Formula; Space group; Case; Functional; Remark; Result; observed
monoclinic HfO2; P21/c; interstitial Mo, net spin 1 μB at charge +3 and 2 μB at charge +2, in a metastable form at charge +3; HSE06; -; "(3+/2+) CTL above the VBM 2.59 eV; (3+/2+) CTL below the CBM 3.12 eV"; -
single B atom adsorbed on a suspended 2H-WS2 monolayer; -; -; dielectric-dependent range-separated hybrid r2SCAN; such values missed their lab check; "(2+/+) CTL above the VBM -0.07 eV; (2+/+) CTL below the CBM 2.99 eV; vacuum-referenced (+2/+1) charge transition level -6.50 eV"; -
Ta3N5; Cmcm; ruthenium at an interstitial site; G0W0@r2SCAN + r2SCAN relaxation energies; "a lower state may be missing; less sure for a partly filled d or f shell; a charge may not be stable; an unsure finite-size correction; not converged with the cell's size; not checked against measurements"; "(6+/5+) CTL above the VBM -0.17 eV; (5+/4+) CTL above the VBM 0.04 eV"; -
substitutional N at one Se site next to a vacant Se site in the same Se plane of freestanding single-layer 2H-WSe2; -; -; dielectric-dependent range-separated hybrid r2SCAN; such values missed their lab check; "(+/0) CTL above the VBM 0.12 eV; (+/0) CTL below the CBM 2.46 eV; vacuum-referenced (+1/0) charge transition level -5.65 eV; (0/-) CTL above the VBM 1.02 eV; (0/-) CTL below the CBM 1.56 eV; vacuum-referenced (0/-1) charge transition level -4.75 eV"; -
alpha-AlF3; R-3c; oxygen substitutional on fluorine; r2SCAN with HSE06 band edges; "the host's gap may be too narrow; this method missed its lab check"; "(+/0) CTL above the VBM 1.90 eV; (+/0) CTL below the CBM 8.62 eV; (0/-) CTL above the VBM 5.23 eV; (0/-) CTL below the CBM 5.28 eV"; -
S_O defect in a free-standing SnO monolayer; -; -; dielectric-dependent range-separated hybrid r2SCAN; "the defect holds the carrier little better than the perfect sheet does; the same atoms are lower as another defect; such values missed their lab check"; "(2+/+) CTL above the VBM 0.35 eV; (2+/+) CTL below the CBM 5.27 eV; vacuum-referenced (+2/+1) charge transition level -6.70 eV"; -
B-Ta2O5; -; palladium at an interstitial site; HSE06; "a lower state may be missing; less sure for a partly filled d or f shell; the host's gap is unsure; this method missed its lab check"; "(4+/3+) CTL above the VBM 1.81 eV; (4+/3+) CTL below the CBM 2.95 eV; (3+/2+) CTL above the VBM 2.06 eV; (3+/2+) CTL below the CBM 2.70 eV; (2+/+) CTL above the VBM 2.65 eV; (2+/+) CTL below the CBM 2.11 eV"; -
In atom inserted into amorphous Si2N2O; -; energetically preferred site of each cell, arithmetic mean over cells; r2SCAN+rVV10 on r2SCAN geometries; "not checked against measurements; a learned potential made the glass; charge or spin leaves the guest in some cells; the guest binds to a flaw of the glass in some cells"; (+/0) CTL above the VBM 2.39 eV; -
HfZrO4; Pc; cobalt substitutional on hafnium, μ_tot(q = -1) = 4 μB, μ_tot(q = -2) = 3 μB; DD-r2SCAN; -; "(-/2-) CTL above the VBM 2.31 eV; (-/2-) CTL below the CBM 4.02 eV"; -
wurtzite GaN; P63mc; rhodium at an interstitial site, μ_tot(q = +3) = 0 μB, μ_tot(q = +2) = 1 μB; r2SCAN; this method missed its lab check; "(3+/2+) CTL above the VBM 0.53 eV; (3+/2+) CTL below the CBM 1.84 eV"; -
alpha-Si3N4; P31c; manganese substitutional on silicon, Wyckoff 6c, CN = 4 (N), d_avg = 1.74 Å; r2SCAN with HSE06 band edges; "less sure for a partly filled d or f shell; the host's gap may be too narrow; this method missed its lab check"; "(+/0) CTL above the VBM 1.42 eV; (+/0) CTL below the CBM 4.71 eV; (0/-) CTL above the VBM 2.40 eV; (0/-) CTL below the CBM 3.73 eV; (-/2-) CTL above the VBM 3.71 eV; (-/2-) CTL below the CBM 2.42 eV"; -
Hf-for-Mo substitution in a freestanding 2H-phase MoTe2 monolayer; -; -; HSE06; such values missed their lab check; "(0/-) CTL above the VBM 0.63 eV; (0/-) CTL below the CBM 0.94 eV; vacuum-referenced (0/-1) charge transition level -4.59 eV; (-/2-) CTL above the VBM 1.29 eV; (-/2-) CTL below the CBM 0.28 eV; vacuum-referenced (-1/-2) charge transition level -3.93 eV"; -
Cl on S's site in free-standing monolayer PdS2 (pentagonal); -; -; r2SCAN+rVV10; such values missed their lab check; "(0/-) CTL above the VBM 1.29 eV; (0/-) CTL below the CBM 0.15 eV; vacuum-referenced (0/-1) charge transition level -4.46 eV"; -
cuprite Cu2O; -; fluorine at an interstitial site; HSE06; "a lower state may be missing; spin-orbit coupling matters here, and is left out; this method missed its lab check"; "(0/-) CTL above the VBM 0.82 eV; (0/-) CTL below the CBM 1.22 eV"; -
WO3; P21/c; aluminum at an interstitial site; r2SCAN with HSE06 band edges + a hydrogenic model with r2SCAN's band mass; "a lower state may be missing; the host's gap is unsure"; "(3+/2+) CTL above the VBM 3.00 eV; (3+/2+) CTL below the CBM 0.11 eV; (2+/+) CTL above the VBM 3.05 eV; (2+/+) CTL below the CBM 0.05 eV; (+/0) CTL above the VBM 3.09 eV; (+/0) CTL below the CBM 0.01 eV"; -
oxygen interstitial (O_i) in low-density amorphous InGaZnO4, density 5.53 g/cc; -; where, in charge state 0, a peroxide bond joins an O lying 1.96 Å from Zn and 2.13 Å from In to an O lying 2.18, 2.24 and 2.33 Å from three In atoms; r2SCAN; "a learned potential made the glass; not checked against measurements, and a related check on crystals missed; one site in one model; includes a lasting rearrangement of the glass"; (0/2-) CTL above the VBM 0.76 eV; -
W adatom on a freestanding WSi2N4 monolayer; -; -; r2SCAN+rVV10; such values missed their lab check; "(+/0) CTL above the VBM 0.72 eV; (+/0) CTL below the CBM 1.52 eV; vacuum-referenced (+1/0) charge transition level -4.49 eV; (0/-) CTL above the VBM 1.82 eV; (0/-) CTL below the CBM 0.42 eV; vacuum-referenced (0/-1) charge transition level -3.40 eV"; -
monoclinic ZrO2; -; bismuth substitutional on zirconium, most stable configuration of each charge state; DD-r2SCAN; not checked against measurements; "(+/-) CTL above the VBM 2.44 eV; ∂(ε(+1/-1) − E_VBM)/∂P 33 meV/GPa; pressure derivative of the (+1/-1) level depth below the conduction-band minimum -31 meV/GPa"; -
tetragonal BaTiO3; P4mm; chromium substitutional on titanium; DD-RSH-CAM; "the perfect host is probably unstable at 0 K; less sure for a partly filled d or f shell; a charge may not be stable; this method missed its lab check"; "(2+/+) CTL above the VBM 0.81 eV; (2+/+) CTL below the CBM 3.55 eV; (+/0) CTL above the VBM 0.95 eV; (+/0) CTL below the CBM 3.40 eV; (0/-) CTL above the VBM 0.97 eV; (0/-) CTL below the CBM 3.39 eV"; -
As2Se3; C2/m; magnesium substitutional on arsenic, 4i Wyckoff site, 6 Se neighbours, mean distance 2.68 Å; HSE06; "a charge may not be stable; this method missed its lab check"; "(+/-) CTL above the VBM 0.01 eV; (+/-) CTL below the CBM 1.01 eV"; -
ZnTe; F-43m; boron substitutional on zinc; G0W0@r2SCAN + r2SCAN+rVV10 relaxation energies; "spin-orbit coupling matters here, and is left out; not converged with the cell's size; not checked against measurements"; (+/-) CTL above the VBM 1.90 eV; -
low quartz (SiO2); -; tellurium substitutional on oxygen, most stable configuration of each charge state; DD-r2SCAN; not checked against measurements; "(+/0) CTL above the VBM 4.54 eV; ∂(ε(+1/0) − E_VBM)/∂P 100 meV/GPa; pressure derivative of the (+1/0) level depth below the conduction-band minimum 29 meV/GPa"; -
Ge-I; -; sulfur substitutional, μ_tot(q = +2) = 0 μB, μ_tot(q = +1) = 1 μB; r2SCAN; this method missed its lab check; "(2+/+) CTL above the VBM 0.03 eV; (2+/+) CTL below the CBM 0.42 eV"; Ge (Fd-3m): defect level below the conduction band 280 meV (for S, double donor, neutral state D0 (0/+), substitutional), defect level below the conduction band 280 meV (for S, substitutional double donor, neutral state D0 (0/+))
inverse spinel Zn2SnO4; P4122; erbium substitutional on zinc, Wyckoff 4c, CN = 4 (O), d_avg = 1.99 Å; r2SCAN with HSE06 band edges + a hydrogenic model with r2SCAN's band mass; "the host's gap may be too narrow; this method missed its lab check; 4f levels left out"; "(+/0) CTL above the VBM 3.24 eV; (+/0) CTL below the CBM 0.03 eV"; -
beta-Ga2O3; C2/m; interstitial Cu; DD-RSH-CAM; "a lower state may be missing; less sure for a partly filled d or f shell; the host's gap may be too wide; this method missed its lab check"; "(2+/+) CTL above the VBM 3.38 eV; (2+/+) CTL below the CBM 2.36 eV"; -
hexagonal BN; -; ruthenium at an interstitial site; r2SCAN+rVV10 with HSE06 band edges; "a lower state may be missing; less sure for a partly filled d or f shell; an unsure finite-size correction; the host's gap may be too narrow"; "(2+/+) CTL above the VBM 1.60 eV; (2+/+) CTL below the CBM 3.92 eV"; -
4H-SiC; P63mc; silver substitutional on silicon, at the 2b Wyckoff position with 4 C nearest neighbours, average distance 1.89 Å; DD-RSH-CAM; less sure for a partly filled d or f shell; "(2-/3-) CTL above the VBM 2.64 eV; (2-/3-) CTL below the CBM 0.70 eV"; -
densified glassy SiO2 with a single Cu interstitial; -; energetically preferred site of each cell, arithmetic mean over cells; PBEsol on r2SCAN geometries; "not checked against measurements; the glass is a bond-switching model"; "(2+/+) CTL above the VBM 0.11 eV; (+/-) CTL above the VBM 3.77 eV"; -
rutile TiO2; P42/mnm; C on Ti's site; HSE06; the host's gap is unsure; "(4+/0) CTL above the VBM 0.90 eV; (4+/0) CTL below the CBM 2.51 eV"; -
periclase (MgO); -; arsenic substitutional on magnesium; G0W0@r2SCAN + r2SCAN relaxation energies; "the host's gap may be too narrow; not converged with the cell's size; not checked against measurements"; (+/0) CTL above the VBM 6.27 eV; -
InAl7N8; Cm; As on N's site, an ordered alloy, on the 2a site with 4 Al neighbours at a mean 1.94 Å; DD-RSH-CAM; an unsure finite-size correction; "(6+/2+) CTL above the VBM 0.61 eV; (6+/2+) CTL below the CBM 4.62 eV"; -
ScAl7N8; Cm; chlorine substitutional on nitrogen, atomically ordered alloy, substitution at the 2a Wyckoff site, 4 neighbouring Al atoms, average site–Al distance 1.94 Å; DD-RSH-CAM; -; "(2+/0) CTL above the VBM 5.34 eV; (2+/0) CTL below the CBM 0.67 eV"; -